First-principles data

diamond cubic Si (space group Fd3̄m, #227), nearest-neighbor Ge_Si–Zn_Si pair, charge +1, spin 3/2, about C3v symmetry, nucleus: Si with 3 Si at 2.35 to 2.36 Å and 1 Ge at 2.39 Å, 3.95 Å from the atom with the most spin, mean of 3 alike | HSE06 (remark: the ground state is unsure; probably depends on the cell's size; sensitive to the k-mesh) | net spin within the atom's Voronoi cell 0.043 electrons | spin-up minus spin-down p occupation in the atom's PAW sphere 0.016 electrons | Nd↑ − Nd↓ in the atom's PAW sphere 0.003 electrons
4H-SiC (space group P6₃mc, #186), nearest-neighbor P_Si–Hᵢ pair, 4H polytype, charge +1, spin 1/2, on the hexagonal site of Si, about C3v symmetry, nucleus: Si with 4 C at 1.86 to 1.93 Å, 2.65 Å from the atom with the most spin, mean of 3 alike | PBEsol on HSE06 geometries (remark: this charge is never the stable one) | net spin within the atom's Voronoi cell 0.035 electrons
ferroelectric orthorhombic HfO₂, nearest-neighbor Va_O–Va_O pair, charge -1, spin 1/2, on the O site with 4 Hf at a mean 2.18 Å and the O site with 4 Hf at a mean 2.18 Å, about C1 symmetry, nucleus: Hf with 5 O at 2.10 to 2.23 Å, with the most spin | HSE06 (remark: this charge is never the stable one; the electron may be partly the host's own) | net spin within the atom's Voronoi cell 0.274 electrons | PAW-sphere s spin population of the atom 0.001 electrons | spin-up minus spin-down p occupation in the atom's PAW sphere 0.004 electrons | Nd↑ − Nd↓ in the atom's PAW sphere 0.182 electrons